HSE06 + transition-state theory with a kT/h prefactor gives a regular Si-O bond near the interface of Si4O5N2 on Si(001) (1.4 Å into the amorphous Si4O5N2 from interface 1, total charge 0, reaction: among the atoms of Si-O + H2O, a step that breaks O-H and forms Si-O and O-H) (remark: one path at one site in one model; a more direct path may be much lower; an end point may not be fully relaxed; not checked against measurements) a decadic logarithm of the forward rate constant in 1/s, corrected for zero-point energy, at 125 °C of -10.1, a decadic logarithm of the forward rate constant in 1/s, corrected for zero-point energy, at 400 °C of -0.5, a log10 of the reverse-reaction rate per second with zero-point vibrational energy correction, 125 °C of 1.5 and a log10 of the reverse-reaction rate per second with zero-point vibrational energy correction, 400 °C of 6.4.
DFT (r2SCAN) predicts that bulk GaSb (F-43m) in which 1.56% of the antimony sites are occupied by carbon (impurity density 2.7×10²⁰ cm⁻³) (neutral dopants in a periodic supercell, lattice constants fixed at the undoped r2SCAN+rVV10 values, without SOC) (remark: not checked against measurements) has a rigid-band E<sub>V</sub> − E<sub>F</sub> of the undoped host at the same hole density of 0.163 eV and a g(E<sub>F</sub>) of the undoped host in the rigid-band model at equal hole concentration of 2.6e+21 per eV per cm³.